compound  case  theory  remark  energy relative to the H adatom [eV]
atomic hydrogen occupying a subsurface interstice of the stepped Rh(211) facet  the most weakly bound atom of an adsorbed layer of 9.9 H atoms/nm² (7 per cell), with the others left on the surface, most stable site 2.15 to 4.3 Å deep  RPBE on rescaled rev-vdW-DF2 geometries  the same calculation in rev-vdW-DF2 missed its lab check on pure metals  0.65
hydrogen interstitial in the subsurface region of NiAl(100) (Al-terminated)  1.5 H atoms/nm², most stable site up to 2.15 Å deep  r2SCAN+rVV10 on rescaled rev-vdW-DF2 geometries  the same calculation in rev-vdW-DF2 missed its lab check on pure metals  1.40
H at a subsurface interstitial site of the Ni/Si-terminated NiSi(010) surface  axes b < a < c, the most weakly bound atom of an adsorbed layer of 10.4 H atoms/nm² (6 per cell), with the others left on the surface, most stable site 2.15 to 4.3 Å deep  BEEF-vdW on rescaled rev-vdW-DF2 geometries  the same calculation in rev-vdW-DF2 missed its lab check on pure metals  0.99